R-3m RbTmO2(10-14) on Fd-3m Si(111)
functional: r2SCAN+rVV10 with HSE06 band edges
remark: 4f levels left out
VBM of the film relative to the substrate: -3.96 eV
CBM of the film relative to the substrate: 0.0426 eV

P-3m1 Ge2As2Te5(0001) on P-421m BaS3(101), fit 2
functional: r2SCAN+rVV10 with HSE06 band edges
VBM of the film relative to the substrate: 0.711 eV
CBM of the film relative to the substrate: -1.29 eV

P63/mmc MoSe2(0001) on P4mm BaTiO3(100)
functional: r2SCAN+rVV10 with HSE06 band edges
VBM of the film relative to the substrate: 1.66 eV
CBM of the film relative to the substrate: -0.222 eV

P31c Si3N4(10-10) on F-43m ZnSe(110)
functional: r2SCAN+rVV10 with HSE06 band edges
VBM of the film relative to the substrate: -1.17 eV
CBM of the film relative to the substrate: 2.63 eV

P-4m2 Si<sub>3</sub>Ge(112) [diamond structure (110)] on Pa-3 SrN<sub>2</sub>O<sub>6</sub>(110), fit 2
functional: r2SCAN+rVV10 with HSE06 band edges
VBM of the film relative to the substrate: 4.76 eV
CBM of the film relative to the substrate: -0.198 eV

P6<sub>3</sub>mc GaN(10-10) on Pmn2<sub>1</sub> Cu<sub>2</sub>CdGeS<sub>4</sub>(110)
functional: r2SCAN+rVV10 with HSE06 band edges
VBM of the film relative to the substrate: -0.630 eV
CBM of the film relative to the substrate: 0.872 eV

P2<sub>1</sub>/m TiS<sub>3</sub>(001) on Fm-3m TmN(100)
functional: r2SCAN+rVV10 with HSE06 band edges
remark: 4f levels left out
VBM of the film relative to the substrate: -0.593 eV
CBM of the film relative to the substrate: -0.442 eV

P6<sub>3</sub>/mmc MoSe<sub>2</sub>(0001) on P6<sub>3</sub>/mmc BaAgP(0001)
functional: r2SCAN+rVV10 with HSE06 band edges
VBM of the film relative to the substrate: -1.23 eV
CBM of the film relative to the substrate: -0.562 eV

F-43m GaSb(110) on R-3c Ba<sub>3</sub>W<sub>2</sub>O<sub>9</sub>(01-12)
functional: r2SCAN+rVV10 with HSE06 band edges
VBM of the film relative to the substrate: 3.89 eV
CBM of the film relative to the substrate: -0.417 eV

I4/mmm Sr<sub>3</sub>Ti<sub>2</sub>O<sub>7</sub>(001) on P-4m2 InGaP<sub>2</sub>(100) [zincblende (110)]
functional: r2SCAN+rVV10 with HSE06 band edges
VBM of the film relative to the substrate: -1.75 eV
CBM of the film relative to the substrate: -0.0803 eV

Pa-3 RuS<sub>2</sub>(100) on Pnma SrZrO<sub>3</sub>(010)
functional: r2SCAN+rVV10 with HSE06 band edges
VBM of the film relative to the substrate: 0.895 eV
CBM of the film relative to the substrate: -2.66 eV

P-3m1 PtS<sub>2</sub>(0001) on Fd-3m ZnGa<sub>2</sub>O<sub>4</sub>(111)
functional: r2SCAN+rVV10 with HSE06 band edges
VBM of the film relative to the substrate: 0.321 eV
CBM of the film relative to the substrate: -2.90 eV

I4/mmm Sr4As2O(001) on Fd-3m Si(100)
functional: r2SCAN+rVV10 with HSE06 band edges
VBM of the film relative to the substrate: -0.302 eV
CBM of the film relative to the substrate: 0.330 eV

Fm-3m CaO(100) on Fm-3m MgO(100)
functional: r2SCAN+rVV10 with HSE06 band edges
VBM of the film relative to the substrate: 0.789 eV
CBM of the film relative to the substrate: -0.592 eV

I4/mmm Ca4P2O(101) on I4/m Ba2CaWO6(110)
functional: r2SCAN+rVV10 with HSE06 band edges
VBM of the film relative to the substrate: 2.95 eV
CBM of the film relative to the substrate: 0.744 eV

C2/m Gd<sub>3</sub>BiO<sub>3</sub>(100) on Pm-3m BaSnO<sub>3</sub>(110)
functional: r2SCAN+rVV10 with HSE06 band edges
remark: 4f levels left out
VBM of the film relative to the substrate: 3.88 eV
CBM of the film relative to the substrate: 1.92 eV

P-3m1 BaMg<sub>2</sub>P<sub>2</sub>(10-11) on I4/mmm Ca<sub>4</sub>As<sub>2</sub>O(101)
functional: r2SCAN+rVV10 with HSE06 band edges
VBM of the film relative to the substrate: -0.666 eV
CBM of the film relative to the substrate: -0.769 eV

P2/c InTaO<sub>4</sub>(110) on Pca2<sub>1</sub> HfO<sub>2</sub>(110), fit 3
functional: r2SCAN+rVV10 with HSE06 band edges
VBM of the film relative to the substrate: -0.335 eV
CBM of the film relative to the substrate: -1.02 eV

F-43m TmNiSb(110) on R3c BiAlO<sub>3</sub>(11-20)
functional: r2SCAN+rVV10 with HSE06 band edges
remark: 4f levels left out
VBM of the film relative to the substrate: 3.33 eV
CBM of the film relative to the substrate: 0.0299 eV

Fm-3m RbCl(100) on I-42d CuGaSe<sub>2</sub>(110), fit 2
functional: r2SCAN+rVV10 with HSE06 band edges
VBM of the film relative to the substrate: -2.48 eV
CBM of the film relative to the substrate: 2.45 eV

P2<sub>1</sub>/m V<sub>2</sub>O<sub>5</sub>(001) on P-3m1 Li<sub>2</sub>CeN<sub>2</sub>(0001)
functional: r2SCAN+rVV10 with HSE06 band edges
VBM of the film relative to the substrate: -1.91 eV
CBM of the film relative to the substrate: -1.76 eV

Fm-3m RbF(100) on P4/nmm Bi2OS2(001)
functional: r2SCAN+rVV10 with HSE06 band edges
VBM of the film relative to the substrate: -3.36 eV
CBM of the film relative to the substrate: 3.44 eV

R3m InSe(0001) on I-42d CuInSe2(101)
functional: r2SCAN+rVV10 with HSE06 band edges
VBM of the film relative to the substrate: -0.0292 eV
CBM of the film relative to the substrate: 0.353 eV

Pmmn CrSBr(001) on R-3c Al<sub>2</sub>O<sub>3</sub>(01-12)
functional: r2SCAN+rVV10 with HSE06 band edges
VBM of the film relative to the substrate: 0.820 eV
CBM of the film relative to the substrate: -5.64 eV

I4/mmm CsAuCl3(001) on Fm-3m LiCl(100), fit 2
functional: r2SCAN+rVV10 with HSE06 band edges
VBM of the film relative to the substrate: 2.29 eV
CBM of the film relative to the substrate: -4.77 eV

Cmcm BaPdS<sub>2</sub>(010) on Fm-3m NaCl(110), fit 2
functional: r2SCAN+rVV10 with HSE06 band edges
VBM of the film relative to the substrate: 2.88 eV
CBM of the film relative to the substrate: -2.60 eV

P2<sub>1</sub>/c NdS<sub>2</sub>(100) on Pm-3m BaSnO<sub>3</sub>(100)
functional: r2SCAN+rVV10 with HSE06 band edges
remark: 4f levels left out
VBM of the film relative to the substrate: 2.97 eV
CBM of the film relative to the substrate: 1.40 eV

I-4 ZnAl2Te4(100) on C2/m Ga2O3(100), fit 2
functional: r2SCAN+rVV10 with HSE06 band edges
VBM of the film relative to the substrate: 1.72 eV
CBM of the film relative to the substrate: -0.256 eV

Pnma SrTa2O6(100) on Fd-3m Ge(110)
functional: r2SCAN+rVV10 with HSE06 band edges
VBM of the film relative to the substrate: -4.94 eV
CBM of the film relative to the substrate: -0.811 eV

Pnma Ca<sub>2</sub>GeO<sub>4</sub>(101) on F-43m InSb(100)
functional: r2SCAN+rVV10 with HSE06 band edges
VBM of the film relative to the substrate: -3.61 eV
CBM of the film relative to the substrate: 1.75 eV

Cmc2<sub>1</sub> Ge<sub>2</sub>ON<sub>2</sub>(110) on R-3c NaNO<sub>3</sub>(10-11)
functional: r2SCAN+rVV10 with HSE06 band edges
VBM of the film relative to the substrate: 1.04 eV
CBM of the film relative to the substrate: 0.368 eV

P63/mmc MoSe2(0001) on Fm-3m Ar(111)
functional: r2SCAN+rVV10 with HSE06 band edges
VBM of the film relative to the substrate: 5.77 eV
CBM of the film relative to the substrate: -3.24 eV